Calculated properties

Q: What does GGA-PBEsol give for NiPdSb2Sr (P4/nmm)?
A: The D(E) averaged from about 0.2 eV below to about 0.2 eV above E_F is 0.511 states/eV per atom.

Q: What does GGA-PBEsol give for an In2OSc6(111) slab (Fm-3m) (15.4 Å slab)?
A: The D(E) averaged from about 0.2 eV below to about 0.2 eV above E_F is 1.195 states/eV per atom.

Q: What does BEEF-vdW give for a HfPd2Pt(100) slab (I4/mmm) (4.0 Å slab)?
A: The D(E) averaged from about 0.2 eV below to about 0.2 eV above E_F is 0.455 states/eV per atom.

Q: What does r2SCAN+SOC give for the (110) surface of Ti3Ru2Pt (P4/mmm) (8.8 Å film)?
A: The D(E) averaged from about 0.2 eV below to about 0.2 eV above E_F is 0.585 states/eV per atom.

Q: What does GAM give for a GaNi2V(110) slab (P4/mmm) (3.7 Å slab)?
A: The D(E) averaged from about 0.2 eV below to about 0.2 eV above E_F is 1.174 states/eV per atom.

Task: estimate the GGA-PBEsol result for an AgBiSn(11-20) slab (R-3m) (9.0 Å slab).
Answer: D(E) averaged from about 0.2 eV below to about 0.2 eV above E_F 0.495 states/eV per atom

Task: estimate the GGA-PBEsol result for the (010) surface of Zr3Ti2TaN6 (C2/m) (14.0 Å film).
Answer: D(E) averaged from about 0.2 eV below to about 0.2 eV above E_F 0.429 states/eV per atom

Q: What does r2SCAN+D3(BJ)-ATM give for AgPdSc2 (P4/mmm)?
A: The D(E) averaged from about 0.2 eV below to about 0.2 eV above E_F is 0.747 states/eV per atom and the mean Fermi velocity ⟨v_F⟩ is 5.105 10⁵ m/s.

Task: estimate the DFT-LDA result for an Au2Sb(0001) slab (P63/mmc) (8.6 Å slab).
Answer: D(E) averaged from about 0.2 eV below to about 0.2 eV above E_F 0.385 states/eV per atom

Task: estimate the GAM result for the (100) surface of SrPtZn (P4/nmm) (6.5 Å film).
Answer: D(E) averaged from about 0.2 eV below to about 0.2 eV above E_F 0.287 states/eV per atom

Q: What does GGA-PBEsol give for an Ag4AuIn(100) slab (Cmmm) (6.1 Å slab) (remark: doubtful)?
A: The D(E) averaged from about 0.2 eV below to about 0.2 eV above E_F is 0.289 states/eV per atom.

Q: What does BEEF-vdW give for Hf2ScZr4 (R-3m)?
A: The D(E) averaged from about 0.2 eV below to about 0.2 eV above E_F is 1.082 states/eV per atom.

Q: What does GGA-PBEsol give for a CuF6Pt(10-10) slab (R-3) (5.8 Å slab)?
A: The D(E) averaged from about 0.2 eV below to about 0.2 eV above E_F is 0.506 states/eV per atom, the degree of spin polarisation around E_F is -58.50 % and the max. atomic spin moment m_s is 0.658 Bohr magnetons.

Q: What does HISS give for CGaTi6 (R-3)?
A: The D(E) averaged from about 0.2 eV below to about 0.2 eV above E_F is 0.494 states/eV per atom.

Q: What does r2SCAN meta-GGA give for a Pd2SiY(10-10) slab (P63/mmc) (14.7 Å slab)?
A: The D(E) averaged from about 0.2 eV below to about 0.2 eV above E_F is 0.453 states/eV per atom.

Q: What does r2SCAN meta-GGA give for an Ir2V(001) slab (I41/amd) (17.3 Å slab)?
A: The D(E) averaged from about 0.2 eV below to about 0.2 eV above E_F is 0.763 states/eV per atom, the degree of spin polarisation around E_F is 34.80 % and the max. atomic spin moment m_s is 1.152 Bohr magnetons.